1. cubic Na2Se (111) covered by monoclinic CoGe (110): r2SCAN+rVV10 shortest interfacial contact distance 2.40 Å, interfacial dipole 2.18 eV
2. R-3m Bi2Te2S(0001) on Fd-3m Si(110), fit 2: r2SCAN+rVV10 work of separation 0.847 J/m^2, shortest interfacial contact distance 2.50 Å, interfacial dipole -0.120 eV